Simulation summary

Crystal & Symmetry & Method & Remark & Enthalpy of formation [eV/atom] \\
\hline
CuAuRb$_{2}$S$_{2}$ & C2/m & r2SCAN & - & -0.89 \\
IrGe$_{2}$ & I4/mcm & rVV10 & doubtful: it includes the strain energy of another functional's geometry & -0.06 \\
Al$_{4}$Sr$_{6}$As$_{5}$P$_{3}$ & P1 & MACE-MPA-0 (machine-learned potential) & - & -0.98 \\
KGeP & P3m1 & vdW-DF3-opt1 & - & -0.35 \\
Sn$_{3}$AgSr$_{2}$ & Cm & vdW-DF-cx & doubtful: it includes the strain energy of another functional's geometry & -0.56 \\
CoTiNi2N & P4/mmm & r2SCAN & doubtful & -0.11 \\
H$_{2}$P$_{2}$ZrO$_{6}$ & P$\bar{3}$ & SevenNet-0+D3(BJ) (machine-learned potential) & - & -2.18 \\
CuNiMg & Imma & HSE06 & doubtful: it includes the strain energy of another functional's geometry & -0.11 \\
Hg$_{2}$Mg$_{2}$Te$_{3}$Se & Fmm2 & PBEsol & - & -0.52 \\
Ge2Sn4Se5Te & P3m1 & HSE06 & doubtful: it includes the strain energy of another functional's geometry & -0.29 \\
orthorhombic AlAs$_4$GaIn$_2$ & Pmm2, orthorhombic & PET-MAD-S 1.6 (machine-learned potential) & - & -0.44 \\
SnRaLi$_{2}$Se$_{4}$ & I$\bar{4}$2m & PBEsol+SOC & doubtful: it includes the strain energy of another functional's geometry & -1.14 \\
CdK$_{2}$SiTe$_{4}$ & I$\bar{4}$2m & WC & - & -0.58 \\
AlZnIr$_{2}$ & P4/mmm & PET-OMat-S (machine-learned potential) & - & -0.60 \\
AuK$_{2}$BrCl$_{3}$ & Amm2 & r²SCAN+SOC & - & -1.42 \\
RuSn & P213 & PET-OMAD-S (machine-learned potential) & - & -0.07 \\